When the reaction MoF5(g) + 5/4 SiH4(g) → Mo(s) + 5/4 SiF4(g) + 5/2 H2(g) is calculated with ωB97M-V with measured sublimation enthalpies (remark: this method missed its lab check), the ΔH_298K for the reaction is -7.35 eV. When the reaction Rh(EtCp)(cod)(g) + 15/2 N2H4(g) → Rh(s) + 15 HCN(g) + 18 H2(g) (cod: 1,5-cyclooctadiene) is calculated with ωB97M(2) with measured sublimation enthalpies (remark: the same calculation in ωB97M-V missed its lab check), the ΔH_298K for the reaction is 12.49 eV. When the reaction Ir(EtCp)(chd)(g) + 69/2 H2O2(g) → Ir(s) + 13 CO2(g) + 43 H2O(g) (chd: 1,3-cyclohexadiene) is calculated with ωB97M-V with measured sublimation enthalpies (remark: this method missed its lab check), the ΔH_298K for the reaction is -112.66 eV. When the reaction Ru(cymene)(chd)(g) + 5/2 CH3OH(g) → Ru(s) + 8 C2H4(g) + 5/2 CO(g) (chd: 1,3-cyclohexadiene, cymene: p-cymene) is calculated with ωB97M-V with measured sublimation enthalpies (remark: this method missed its lab check), the ΔH_298K for the reaction is 5.07 eV.